Calculated properties

Calculations on FeCo3Pt3 in #8 with HISS yield a density of states within about 0.2 eV of the Fermi energy of 0.265 states/eV per atom, an electron spin polarization in an energy window around EF of -12.58 % and a maximum local spin moment of 3.461 μ_B.
With DFT (PBEsol), we obtain for Co2Ni2Cu3 in Imm2 a density of states within about 0.2 eV of the Fermi energy of 1.068 states/eV per atom, an electron spin polarization in an energy window around EF of -66.42 %, a Voigt–Reuss–Hill shear modulus of 83.48 GPa, a Young's modulus E in the Hill approximation of 220.3 GPa, a maximum local spin moment of 1.666 μ_B and a ν (Hill average) of 0.320.
Calculations on TaRu in #123 with LAK yield a density of states within about 0.2 eV of the Fermi energy of 0.860 states/eV per atom and a Fermi velocity averaged over the Fermi surface of 5.236 10⁵ m/s.
With HISS, we obtain for TaPd2Au in #139 (lattice fixed to that of TaPd2Cu) a density of states within about 0.2 eV of the Fermi energy of 0.452 states/eV per atom, a Fermi velocity averaged over the Fermi surface of 4.315 10⁵ m/s, a Voigt–Reuss–Hill shear modulus of 109.8 GPa, a Young's modulus E in the Hill approximation of 297.1 GPa, an elastic tensor component C11 of 408.7 GPa and an elastic tensor component C12 of 305.4 GPa.